DFT (PBEsol) gives In substituting for Ge (site 2 of 2) in a sheet of GeAsSe (1 in 8) an ionization energy of 5.60 eV.

MACE-MPA-0 (machine-learned potential) predicts that alpha-cristobalite germanium oxide in P4$_{1}$2$_{1}$2, No. 92 has a shear modulus (Hill average) of 24.53 GPa, a Young's modulus (Hill average) of 50.42 GPa, an elastic constant C11 of 48.53 GPa, an elastic constant C12 of 1.88 GPa, an elastic constant C13 of 6.26 GPa and an elastic constant C33 of 35.06 GPa. When GeO2 (amorphous) is measured, the shear modulus is 18 GPa and the Young's modulus is 43 GPa.

MACE-MPA-0 (machine-learned potential) gives orthorhombic AlCN$_{3}$Ta$_{3}$ in Pmm2, No. 25 a highest zone-centre vibration of the computed cell of 550.1 cm⁻¹.

DFT (PBEsol) gives hexagonal AsBrCaCd in P-6m2, No. 187 a volume of 29.8 Å³/atom.

PET-OMat-S (machine-learned potential) gives orthorhombic NiSi$_{2}$Zr in Pmn2$_{1}$, No. 31 (remark: without LO-TO splitting) a highest zone-center phonon frequency of 404 cm-1.

HSE06 hybrid DFT gives Au substituting for Zn (next to 3 S and 1 Se) in CdZn2S2Se in P3m1 (1 in 8) a calculated widest gap near the Fermi level of 1.997 eV and a calculated gap between filled and empty levels of 0.000 eV.

vdW-DF-cx gives a (11-20) film of WN (about 7 Å thick, with Cr for the outermost W) a density of states within about 0.2 eV of the Fermi level of 0.412 states/eV per atom, a spin polarisation near the Fermi level of 58.41 % and a largest spin moment on one atom of 2.515 μB.

DFT (PBE) predicts that the neutral O vacancy (V$_\text{O}$) (site 2 of 3) in monoclinic tantalum(V) oxide (Ta$_{2}$O$_{5}$) in C2/m, No. 12 (28-atom cell) has a mean outward shift of the defect site's first shell of neighbours of -0.180 Å and a largest shift of a host atom of 0.246 Å.